Relaxed structures from a DFT study of C on O's site next to Ta on Hf's site in HfZrO4 (Pc)

They can include metastable forms and reference structures, such as a clean host or a free molecule. Learned potentials proposed many of the starting structures, and made any amorphous part.

A periodic cell (CHf23O95TaZr24, charge +3), relaxed in HSE06:
144
Lattice="-5.2703 -10.0914 5.0721 -5.2277 5.0457 -10.1443 5.2845 -5.0457 -10.1443" pbc="T T T"
Zr -0.094 -1.2 -17.75
O -1.349 -4.843 -16.481
O -1.319 0.188 -16.484
O -0.661 -2.184 -15.928
Hf -2.382 -6.201 -15.224
Hf 0.234 -3.878 -15.209
Hf -2.382 -1.177 -15.207
O -3.797 -5.22 -13.975
O -1.16 -4.877 -13.947
O -3.802 -0.209 -13.936
O -1.169 0.111 -13.89
O -4.547 -7.9 -13.392
O -1.909 -7.219 -13.416
O -4.525 -2.891 -13.404
O 0.739 -2.89 -13.393
O -1.893 -2.21 -13.41
Zr -5.304 -6.137 -12.821
Zr -2.769 -8.899 -12.674
Zr -0.132 -6.236 -12.663
Zr -2.731 -3.866 -12.671
Zr 2.507 -3.871 -12.664
Zr -0.117 -1.233 -12.627
Zr -2.783 1.097 -12.64
O -3.961 -10.331 -11.406
O -1.386 -9.895 -11.412
O -4.047 -5.246 -11.412
O 1.231 -5.234 -11.391
O -1.395 -4.871 -11.387
O 3.866 -4.873 -11.391
O -4.006 -0.196 -11.401
O -1.395 0.159 -11.375
O -3.492 -7.851 -10.886
O -0.753 -7.268 -10.879
O -3.307 -2.86 -10.866
O -5.961 -2.213 -10.877
O -3.338 2.208 -10.929
O 1.943 -2.86 -10.84
O -0.688 -2.204 -10.83
Hf -2.417 -11.28 -10.143
Hf -5.007 -9.057 -10.077
Hf 0.19 -8.926 -10.137
Hf -2.433 -6.24 -10.133
Hf 2.814 -6.24 -10.144
Hf 0.21 -3.885 -10.118
Hf -4.999 -3.83 -10.136
Hf -2.421 -1.18 -10.11
Hf -5.061 1.17 -10.138
C -6.756 -7.578 -10.037
O -1.193 -9.911 -8.876
O -3.81 -5.222 -8.876
O 1.456 -5.239 -8.867
O -1.171 -4.866 -8.859
O 4.063 -4.856 -8.875
O -6.461 -4.842 -8.921
O -3.804 -0.178 -8.876
O -6.438 0.182 -8.886
O -1.18 0.182 -8.868
O -3.806 -10.296 -8.85
O -7.155 -7.303 -8.652
O -4.515 2.177 -8.354
O -1.893 -12.289 -8.344
O -4.548 -7.911 -8.328
O 0.715 -7.899 -8.342
O -1.908 -7.215 -8.329
O 3.362 -7.219 -8.34
O -4.517 -2.861 -8.343
O 0.792 -2.865 -8.283
O -7.161 -2.157 -8.33
O -1.88 -2.181 -8.315
Zr 2.561 -3.891 -7.665
Zr -0.148 -11.25 -7.59
Zr -2.763 -8.899 -7.583
Zr 2.489 -8.902 -7.616
Zr -5.341 -6.206 -7.597
Zr -0.12 -6.208 -7.586
Zr -2.751 -3.862 -7.593
Zr -5.382 -1.16 -7.607
Zr -0.14 -1.191 -7.616
Zr -2.755 1.182 -7.596
Zr -8.034 -3.775 -7.525
O -6.656 -4.885 -6.37
O -4.029 -10.272 -6.312
O 1.245 -10.25 -6.336
O -1.401 -9.895 -6.331
O -9.293 -5.215 -6.315
O -4.029 -5.229 -6.338
O 1.263 -5.066 -6.314
O -1.403 -4.857 -6.314
O -4.009 -0.196 -6.33
O -1.374 0.172 -6.321
O -6.012 -7.271 -5.91
O -0.708 -12.256 -5.767
O -3.35 -7.893 -5.788
O 1.905 -7.846 -5.827
O -0.704 -7.201 -5.792
O -3.304 -2.863 -5.787
O -8.606 -2.836 -5.77
O -5.974 -2.2 -5.82
O -0.588 -2.197 -5.78
O -3.317 2.168 -5.789
O 2.43 -2.712 -5.631
Hf 0.165 -13.959 -5.066
Hf -2.45 -11.262 -5.058
Hf -5.093 -8.914 -5.08
Hf 0.193 -8.875 -5.103
Hf -7.715 -6.213 -5.076
Hf -2.459 -6.216 -5.074
Hf -5.066 -3.851 -5.064
Hf -2.422 -1.178 -5.055
Hf 0.122 -3.907 -4.989
O -3.828 -10.262 -3.788
O -1.197 -9.868 -3.834
O -9.088 -5.204 -3.802
O -3.83 -5.222 -3.81
O -6.463 -4.856 -3.833
O -1.198 -4.881 -3.797
O -3.801 -0.195 -3.802
O -1.174 0.158 -3.784
O -4.549 -7.896 -3.278
O -7.164 -7.231 -3.304
O -1.928 -7.209 -3.271
O -4.557 -2.869 -3.27
O 0.741 -2.875 -3.266
O -1.896 -2.211 -3.276
O -1.865 -12.234 -3.201
Zr -2.813 -8.855 -2.579
Zr -5.426 -6.195 -2.553
Zr -0.156 -6.261 -2.518
Zr -2.796 -3.868 -2.517
Zr -0.159 -1.209 -2.494
O -1.388 -9.96 -1.297
O -4.04 -5.253 -1.258
O -1.412 -4.875 -1.261
O -4.029 -10.289 -1.236
O -3.325 -7.968 -0.69
O -5.976 -7.225 -0.745
O -3.376 -2.858 -0.736
O -0.738 -2.203 -0.721
Ta -2.53 -10.87 -0.007
Hf -5.14 -8.867 0.032
Hf -2.467 -6.218 0.006
O -3.827 -10.234 1.322
O -3.842 -5.219 1.264
O -4.574 -7.892 1.819

A periodic cell (CHf23O95TaZr24, charge -1), relaxed in HSE06:
144
Lattice="-5.2703 -10.0914 5.0721 -5.2277 5.0457 -10.1443 5.2845 -5.0457 -10.1443" pbc="T T T"
Zr -0.109 -1.177 -17.741
O -1.363 -4.851 -16.465
O -1.375 0.166 -16.476
O -0.677 -2.193 -15.934
Hf -2.41 -6.228 -15.21
Hf 0.207 -3.875 -15.208
Hf -2.413 -1.18 -15.21
O -1.157 0.164 -13.951
O -3.793 -5.233 -13.931
O -1.161 -4.869 -13.939
O -3.792 -0.196 -13.936
O -4.521 -7.924 -13.408
O -1.887 -7.224 -13.399
O -4.527 -2.87 -13.423
O 0.735 -2.871 -13.406
O -1.892 -2.19 -13.411
Zr -2.754 -8.909 -12.675
Zr -5.39 -6.228 -12.698
Zr -0.125 -6.231 -12.673
Zr 2.502 -3.865 -12.675
Zr -0.125 -1.187 -12.674
Zr -2.752 1.182 -12.671
Zr -2.768 -3.848 -12.648
O -4.014 -10.265 -11.397
O -1.387 -9.904 -11.393
O -4.073 -5.216 -11.354
O 1.245 -5.23 -11.395
O -1.396 -4.873 -11.398
O 3.875 -4.869 -11.404
O -4.027 -0.198 -11.388
O -1.392 0.169 -11.403
O -3.321 -7.886 -10.879
O -5.982 -7.274 -10.941
O -0.686 -7.233 -10.858
O -3.293 -2.851 -10.887
O 1.937 -2.854 -10.875
O -0.68 -2.19 -10.861
O -3.324 2.181 -10.86
O -5.928 -2.281 -10.802
Hf -2.432 -11.263 -10.137
Hf -5.064 -8.896 -10.139
Hf 0.202 -8.915 -10.139
Hf -2.423 -6.222 -10.132
Hf 2.834 -6.216 -10.13
Ta -5.126 -3.949 -10.073
Hf 0.209 -3.866 -10.133
Hf -2.44 -1.189 -10.136
Hf -5.053 1.175 -10.134
O -3.805 -10.271 -8.874
O -1.176 -9.91 -8.879
O -3.759 -5.162 -8.893
O 1.467 -5.213 -8.863
O -1.154 -4.863 -8.868
O 4.091 -4.871 -8.876
C -6.424 -4.785 -8.898
O -3.796 -0.163 -8.87
O -6.424 0.192 -8.869
O -1.171 0.188 -8.87
O -4.513 -7.889 -8.381
O -7.159 -7.278 -8.36
O -4.503 -2.816 -8.422
O -1.91 -12.265 -8.333
O 0.725 -7.91 -8.334
O -1.901 -7.211 -8.335
O 3.35 -7.224 -8.331
O 0.724 -2.861 -8.335
O -1.892 -2.167 -8.332
O -4.534 2.185 -8.335
O -7.198 -2.097 -8.25
Zr -0.134 -11.28 -7.61
Zr -2.779 -8.895 -7.611
Zr 2.499 -8.913 -7.6
Zr -5.421 -6.183 -7.618
Zr -0.124 -6.223 -7.597
Zr -8.007 -3.901 -7.625
Zr -2.751 -3.845 -7.599
Zr 2.497 -3.836 -7.573
Zr -5.396 -1.187 -7.6
Zr -0.128 -1.173 -7.601
Zr -2.766 1.186 -7.597
O -1.394 -9.905 -6.353
O -4.028 -10.265 -6.341
O 1.235 -10.28 -6.331
O -9.278 -5.241 -6.331
O -4.012 -5.21 -6.334
O 1.231 -5.239 -6.319
O -6.656 -4.86 -6.267
O -1.39 -4.853 -6.325
O -4.022 -0.177 -6.326
O -1.394 0.184 -6.329
O -0.705 -12.284 -5.81
O -3.335 -7.897 -5.796
O 1.923 -7.905 -5.799
O -5.986 -7.248 -5.778
O -0.709 -7.236 -5.795
O 1.907 -2.866 -5.786
O -3.349 -2.838 -5.815
O -5.947 -2.183 -5.778
O -0.712 -2.185 -5.79
O -3.338 2.192 -5.787
O -8.587 -2.859 -5.748
Hf 0.202 -13.96 -5.071
Hf -2.44 -11.259 -5.091
Hf -5.082 -8.91 -5.074
Hf 0.188 -8.918 -5.08
Hf -7.696 -6.23 -5.056
Hf -2.439 -6.214 -5.07
Hf -5.073 -3.878 -5.06
Hf 0.197 -3.861 -5.059
Hf -2.447 -1.172 -5.069
O -3.82 -10.273 -3.817
O -1.197 -9.914 -3.847
O -9.074 -5.23 -3.797
O -3.811 -5.224 -3.8
O -6.44 -4.869 -3.776
O -1.186 -4.877 -3.791
O -3.827 -0.187 -3.798
O -1.219 0.19 -3.803
O -1.923 -12.268 -3.299
O -4.555 -7.908 -3.276
O -1.917 -7.223 -3.256
O -4.543 -2.875 -3.252
O -1.927 -2.186 -3.272
O -7.182 -7.218 -3.242
O 0.687 -2.895 -3.237
Zr -2.786 -8.909 -2.551
Zr -5.406 -6.231 -2.516
Zr -0.143 -6.243 -2.519
Zr -2.772 -3.873 -2.514
Zr -0.159 -1.184 -2.537
O -4.029 -10.257 -1.272
O -1.389 -9.899 -1.344
O -4.044 -5.226 -1.253
O -1.416 -4.923 -1.242
O -3.357 -7.893 -0.74
O -5.982 -7.235 -0.716
O -3.341 -2.858 -0.715
O -0.732 -2.207 -0.725
Hf -2.414 -11.205 0.019
Hf -5.086 -8.925 0.004
Hf -2.458 -6.253 0.043
O -3.907 -10.319 1.262
O -3.835 -5.217 1.265
O -4.556 -7.91 1.781

A periodic cell (CHf23O95TaZr24, charge -3), relaxed in HSE06:
144
Lattice="-5.2703 -10.0914 5.0721 -5.2277 5.0457 -10.1443 5.2845 -5.0457 -10.1443" pbc="T T T"
Zr -0.123 -1.189 -17.743
O -1.375 -4.885 -16.523
O -1.346 0.181 -16.475
O -0.699 -2.214 -15.98
Hf 0.21 -3.894 -15.282
Hf -2.407 -6.22 -15.215
Hf -2.379 -1.164 -15.195
O -1.169 -4.848 -14.008
O -3.807 -5.244 -13.949
O -3.77 -0.186 -13.932
O -1.128 0.155 -13.917
O 0.762 -2.833 -13.613
O -1.908 -7.276 -13.486
O -4.548 -7.926 -13.405
O -4.546 -2.862 -13.415
O -1.861 -2.18 -13.355
Zr -2.749 -8.893 -12.667
Zr -5.379 -6.227 -12.656
Zr -2.768 -3.869 -12.693
Zr 2.447 -3.925 -12.699
Zr -2.714 1.15 -12.664
Zr -0.111 -6.146 -12.608
Zr -0.015 -1.324 -12.54
O -1.606 -5.054 -11.563
O -4.019 -10.29 -11.391
O -1.395 -9.933 -11.402
O -4.103 -5.202 -11.383
O 3.983 -4.808 -11.445
O -4.019 -0.183 -11.415
O -1.394 0.128 -11.376
C 1.271 -5.122 -11.343
O 1.703 -2.465 -11.274
O -3.338 -7.897 -10.892
O -0.719 -7.289 -10.854
O -3.336 -2.86 -10.866
O -5.952 -2.174 -10.873
O -5.933 -7.229 -10.82
O -0.681 -2.274 -10.754
O -3.297 2.171 -10.85
Hf 2.821 -6.138 -10.169
Hf -5.063 1.186 -10.17
Hf -2.439 -11.289 -10.125
Hf -5.063 -8.946 -10.122
Hf 0.204 -8.909 -10.122
Hf -2.439 -6.22 -10.146
Hf -5.081 -3.857 -10.141
Hf -2.421 -1.214 -10.131
Ta 0.592 -3.796 -10.046
O -1.139 -4.818 -8.972
O -3.764 -10.251 -8.859
O -1.174 -9.896 -8.866
O -3.803 -5.215 -8.876
O -6.427 -4.867 -8.862
O 4.101 -4.888 -8.889
O -3.824 -0.187 -8.912
O -6.44 0.181 -8.908
O -1.194 0.191 -8.873
O 1.405 -5.348 -8.756
O -1.857 -12.27 -8.379
O -7.158 -2.191 -8.368
O -4.538 2.175 -8.368
O 0.689 -7.952 -8.286
O -4.518 -7.886 -8.346
O -7.156 -7.222 -8.308
O -1.912 -7.192 -8.312
O 3.347 -7.233 -8.317
O -4.531 -2.87 -8.342
O -1.955 -2.123 -8.272
O 0.628 -2.911 -8.108
Zr 2.462 -3.853 -7.672
Zr -0.17 -11.278 -7.601
Zr -2.767 -8.896 -7.575
Zr 2.472 -8.885 -7.603
Zr -5.375 -6.219 -7.604
Zr -0.155 -6.191 -7.626
Zr -8.013 -3.865 -7.604
Zr -2.736 -3.867 -7.637
Zr -5.401 -1.182 -7.642
Zr -0.159 -1.161 -7.565
Zr -2.772 1.175 -7.645
O -1.38 -4.845 -6.359
O -4.016 -0.202 -6.389
O 1.213 -10.282 -6.322
O -4.078 -10.119 -6.34
O -1.418 -9.935 -6.315
O -9.232 -5.262 -6.334
O -4.014 -5.214 -6.329
O 1.245 -5.247 -6.286
O -6.637 -4.849 -6.324
O -1.404 0.196 -6.338
O -3.327 2.191 -5.876
O -3.337 -7.853 -5.763
O 1.938 -7.919 -5.75
O -5.963 -7.234 -5.812
O -0.714 -7.232 -5.777
O -8.605 -2.853 -5.818
O -3.32 -2.869 -5.789
O -5.96 -2.194 -5.832
O -0.743 -12.303 -5.748
O 1.94 -2.855 -5.736
O -0.695 -2.163 -5.735
Hf 0.205 -13.989 -5.081
Hf -5.09 -8.895 -5.054
Hf 0.174 -8.914 -5.075
Hf -7.687 -6.217 -5.076
Hf -2.431 -6.193 -5.064
Hf 0.228 -3.86 -5.072
Hf -5.06 -3.843 -5.05
Hf -2.441 -1.18 -5.084
Hf -2.438 -11.344 -5.002
O -3.839 -0.185 -3.883
O -3.851 -10.3 -3.8
O -1.204 -9.873 -3.791
O -9.059 -5.222 -3.805
O -3.812 -5.215 -3.793
O -6.431 -4.885 -3.808
O -1.176 -4.855 -3.82
O -1.188 0.155 -3.833
O -7.163 -7.232 -3.287
O -1.923 -2.169 -3.262
O -1.928 -12.171 -3.157
O -4.551 -7.92 -3.245
O -1.942 -7.203 -3.243
O -4.552 -2.859 -3.248
O 0.724 -2.885 -3.238
Zr -2.783 -8.915 -2.534
Zr -5.41 -6.223 -2.523
Zr -0.154 -6.216 -2.544
Zr -2.801 -3.821 -2.509
Zr -0.145 -1.181 -2.545
O -4.044 -5.234 -1.253
O -1.412 -4.859 -1.279
O -4.048 -10.262 -1.247
O -1.443 -9.893 -1.239
O -0.72 -2.179 -0.753
O -3.348 -7.896 -0.716
O -5.967 -7.239 -0.733
O -3.325 -2.893 -0.666
Hf -2.445 -11.285 0.014
Hf -5.088 -8.906 0.015
Hf -2.465 -6.205 -0.011
O -3.824 -10.27 1.272
O -3.836 -5.252 1.28
O -4.558 -7.926 1.822

A periodic cell (CHf23O95TaZr24, charge +3), relaxed in DD-r2SCAN (20.5% exact exchange):
144
Lattice="-5.2573 -10.0683 5.0593 -5.2122 5.0342 -10.1186 5.2723 -5.0342 -10.1186" pbc="T T T"
Zr -0.09 -1.195 -17.706
O -1.334 -4.827 -16.439
O -1.306 0.191 -16.441
O -0.652 -2.175 -15.875
Hf -2.374 -6.183 -15.187
Hf 0.236 -3.871 -15.171
Hf -2.375 -1.173 -15.169
O -3.79 -5.213 -13.943
O -1.161 -4.857 -13.915
O -3.791 -0.211 -13.903
O -1.167 0.116 -13.857
O -1.91 -7.19 -13.371
O -4.518 -2.893 -13.36
O -1.893 -2.193 -13.365
O -4.541 -7.893 -13.348
O 0.732 -2.895 -13.348
Zr -5.289 -6.126 -12.785
Zr -2.757 -8.878 -12.642
Zr -0.127 -6.219 -12.633
Zr -2.72 -3.858 -12.639
Zr 2.504 -3.864 -12.633
Zr -0.113 -1.228 -12.595
Zr -2.767 1.096 -12.608
O -3.941 -10.308 -11.376
O -1.373 -9.868 -11.382
O -4.026 -5.236 -11.382
O 1.239 -5.226 -11.361
O -1.38 -4.855 -11.358
O 3.867 -4.856 -11.362
O -3.984 -0.199 -11.371
O -1.379 0.162 -11.346
O -3.323 2.2 -10.888
O -3.481 -7.833 -10.846
O -0.746 -7.248 -10.839
O -3.293 -2.857 -10.825
O 1.944 -2.857 -10.798
O -5.94 -2.203 -10.838
O -0.68 -2.194 -10.788
Hf -2.408 -11.251 -10.115
Hf -4.994 -9.039 -10.052
Hf 0.192 -8.907 -10.111
Hf -2.425 -6.221 -10.108
Hf 2.809 -6.222 -10.118
Hf 0.21 -3.878 -10.093
Hf -4.986 -3.823 -10.111
Hf -2.414 -1.175 -10.085
Hf -5.046 1.166 -10.113
C -6.739 -7.557 -10.011
O -1.195 -9.88 -8.855
O -3.807 -5.217 -8.857
O -6.453 -4.821 -8.899
O 4.048 -4.839 -8.857
O -3.8 -0.184 -8.856
O -6.427 0.189 -8.867
O -3.801 -10.28 -8.83
O 1.446 -5.233 -8.846
O -1.175 -4.847 -8.84
O -1.182 0.19 -8.849
O -7.133 -7.278 -8.622
O -1.894 -12.248 -8.31
O -4.542 -7.904 -8.297
O 0.707 -7.892 -8.311
O -1.909 -7.187 -8.297
O 3.346 -7.191 -8.308
O -4.514 -2.867 -8.311
O 0.779 -2.868 -8.252
O -1.885 -2.163 -8.282
O -7.149 -2.139 -8.298
O -4.509 2.162 -8.323
Zr -0.145 -11.223 -7.57
Zr -2.752 -8.879 -7.564
Zr 2.486 -8.883 -7.597
Zr -5.325 -6.191 -7.578
Zr -0.117 -6.193 -7.566
Zr -2.741 -3.854 -7.575
Zr 2.553 -3.881 -7.643
Zr -5.365 -1.155 -7.588
Zr -0.138 -1.184 -7.598
Zr -2.745 1.179 -7.577
Zr -8.01 -3.768 -7.507
O -6.628 -4.871 -6.352
O -4.008 -10.251 -6.296
O 1.252 -10.231 -6.319
O -1.387 -9.867 -6.313
O -9.258 -5.205 -6.299
O -4.008 -5.22 -6.321
O 1.27 -5.064 -6.296
O -1.388 -4.84 -6.299
O -3.988 -0.198 -6.313
O -1.362 0.178 -6.304
O -5.993 -7.251 -5.882
O -3.336 -7.877 -5.759
O 1.905 -7.834 -5.799
O -0.697 -7.18 -5.764
O -3.291 -2.86 -5.759
O -5.953 -2.191 -5.793
O -0.582 -2.184 -5.751
O -3.303 2.161 -5.76
O -0.7 -12.222 -5.736
O -8.577 -2.834 -5.742
O 2.407 -2.712 -5.606
Hf 0.166 -13.929 -5.053
Hf -5.077 -8.895 -5.067
Hf 0.194 -8.858 -5.088
Hf -7.694 -6.196 -5.061
Hf -2.449 -6.197 -5.062
Hf -5.051 -3.844 -5.052
Hf -2.443 -11.233 -5.046
Hf 0.131 -3.894 -4.98
Hf -2.415 -1.173 -5.043
O -3.823 -10.244 -3.782
O -1.2 -9.838 -3.823
O -9.069 -5.199 -3.794
O -3.824 -5.215 -3.804
O -1.196 -4.858 -3.792
O -6.452 -4.837 -3.824
O -3.798 -0.202 -3.795
O -1.178 0.167 -3.778
O -4.544 -7.887 -3.259
O -7.152 -7.202 -3.285
O -1.93 -7.178 -3.251
O -4.551 -2.873 -3.251
O -1.897 -2.193 -3.257
O -1.87 -12.195 -3.181
O 0.737 -2.875 -3.248
Zr -2.801 -8.835 -2.574
Zr -5.409 -6.178 -2.546
Zr -0.152 -6.242 -2.513
Zr -2.785 -3.859 -2.512
Zr -0.157 -1.202 -2.489
O -1.378 -9.933 -1.29
O -4.02 -5.244 -1.255
O -1.398 -4.859 -1.258
O -4.013 -10.264 -1.238
O -3.311 -7.954 -0.673
O -5.955 -7.202 -0.729
O -3.363 -2.855 -0.721
O -0.732 -2.193 -0.707
Ta -2.526 -10.843 -0.008
Hf -5.127 -8.848 0.031
Hf -2.46 -6.202 0.005
O -3.825 -10.219 1.314
O -3.839 -5.215 1.258
O -4.57 -7.886 1.827

A periodic cell (CHf23O95TaZr24, charge -1), relaxed in DD-r2SCAN (20.5% exact exchange):
144
Lattice="-5.2573 -10.0683 5.0593 -5.2122 5.0342 -10.1186 5.2723 -5.0342 -10.1186" pbc="T T T"
Zr -0.105 -1.174 -17.698
O -1.349 -4.836 -16.424
O -1.361 0.168 -16.434
O -0.67 -2.184 -15.881
Hf -2.401 -6.211 -15.173
Hf 0.209 -3.868 -15.171
Hf -2.405 -1.175 -15.173
O -3.789 -5.228 -13.901
O -1.164 -4.85 -13.907
O -3.788 -0.203 -13.905
O -1.16 0.171 -13.92
O -4.516 -7.917 -13.365
O -1.889 -7.196 -13.357
O -4.521 -2.875 -13.38
O 0.727 -2.876 -13.362
O -1.893 -2.174 -13.367
Zr -5.373 -6.214 -12.669
Zr -2.744 -8.89 -12.645
Zr -0.122 -6.215 -12.642
Zr 2.498 -3.858 -12.644
Zr -2.758 -3.842 -12.618
Zr -0.122 -1.183 -12.643
Zr -2.742 1.177 -12.641
O -3.994 -10.246 -11.369
O -1.373 -9.878 -11.365
O 1.251 -5.222 -11.367
O -1.382 -4.858 -11.369
O 3.874 -4.854 -11.375
O -4.006 -0.202 -11.36
O -1.379 0.172 -11.374
O -4.051 -5.21 -11.328
O -5.963 -7.256 -10.906
O -3.307 -7.873 -10.84
O -0.679 -7.212 -10.819
O -3.28 -2.851 -10.846
O 1.936 -2.852 -10.836
O -5.909 -2.27 -10.765
O -0.674 -2.181 -10.822
O -3.311 2.172 -10.821
Hf -2.424 -11.235 -10.113
Hf -5.05 -8.879 -10.116
Hf 0.202 -8.897 -10.115
Hf -2.417 -6.205 -10.108
Hf 2.827 -6.2 -10.106
Ta -5.113 -3.943 -10.051
Hf 0.209 -3.86 -10.109
Hf -2.433 -1.185 -10.111
Hf -5.038 1.169 -10.111
O -3.802 -10.256 -8.856
O -1.181 -9.879 -8.861
O -3.752 -5.157 -8.873
O 4.072 -4.852 -8.856
C -6.407 -4.771 -8.879
O -3.792 -0.169 -8.852
O -6.414 0.199 -8.852
O -1.175 0.195 -8.852
O 1.456 -5.209 -8.845
O -1.157 -4.844 -8.85
O -4.509 -7.881 -8.353
O -4.493 -2.816 -8.392
O -1.913 -12.226 -8.302
O 0.715 -7.904 -8.303
O -7.147 -7.251 -8.329
O -1.903 -7.183 -8.305
O 3.334 -7.197 -8.301
O 0.716 -2.866 -8.305
O -1.892 -2.151 -8.301
O -4.529 2.168 -8.305
O -7.186 -2.083 -8.222
Zr -0.132 -11.253 -7.593
Zr -2.77 -8.876 -7.595
Zr 2.493 -8.894 -7.583
Zr -5.403 -6.169 -7.598
Zr -0.122 -6.207 -7.58
Zr -7.984 -3.891 -7.604
Zr -2.742 -3.837 -7.582
Zr 2.493 -3.83 -7.556
Zr -5.379 -1.182 -7.583
Zr -0.125 -1.17 -7.584
Zr -2.757 1.181 -7.579
O 1.241 -10.26 -6.316
O -4.009 -10.245 -6.326
O -1.382 -9.878 -6.338
O -9.246 -5.233 -6.316
O -3.994 -5.201 -6.318
O 1.237 -5.231 -6.304
O -6.632 -4.846 -6.25
O -1.377 -4.839 -6.31
O -4.003 -0.181 -6.311
O -1.38 0.187 -6.314
O -0.699 -12.252 -5.784
O -3.324 -7.882 -5.77
O 1.922 -7.891 -5.773
O -5.966 -7.228 -5.751
O -0.703 -7.215 -5.769
O 1.906 -2.864 -5.759
O -3.336 -2.836 -5.787
O -5.928 -2.175 -5.753
O -0.706 -2.176 -5.763
O -3.325 2.182 -5.76
O -8.561 -2.856 -5.721
Hf 0.199 -13.931 -5.059
Hf -2.435 -11.231 -5.081
Hf -5.069 -8.893 -5.063
Hf 0.187 -8.9 -5.069
Hf -2.433 -6.198 -5.06
Hf -2.44 -1.167 -5.057
Hf -7.677 -6.213 -5.044
Hf -5.06 -3.871 -5.047
Hf 0.196 -3.855 -5.048
O -3.818 -10.257 -3.812
O -1.202 -9.884 -3.841
O -9.058 -5.226 -3.791
O -3.809 -5.22 -3.794
O -6.43 -4.851 -3.769
O -1.191 -4.858 -3.785
O -3.825 -0.194 -3.792
O -1.222 0.197 -3.798
O -1.927 -12.229 -3.284
O -4.55 -7.901 -3.258
O -1.931 -2.169 -3.254
O -7.171 -7.19 -3.224
O -1.919 -7.195 -3.24
O -4.539 -2.879 -3.234
O 0.677 -2.9 -3.22
Zr -2.777 -8.89 -2.547
Zr -5.39 -6.215 -2.511
Zr -0.142 -6.228 -2.515
Zr -2.764 -3.866 -2.509
Zr -0.158 -1.181 -2.532
O -4.009 -10.238 -1.269
O -1.375 -9.871 -1.341
O -4.024 -5.219 -1.25
O -1.404 -4.906 -1.239
O -3.346 -7.878 -0.728
O -5.963 -7.215 -0.702
O -3.329 -2.856 -0.701
O -0.727 -2.197 -0.711
Hf -2.409 -11.18 0.016
Hf -5.072 -8.907 0.003
Hf -2.453 -6.235 0.04
O -3.903 -10.302 1.254
O -3.834 -5.212 1.257
O -4.554 -7.903 1.787
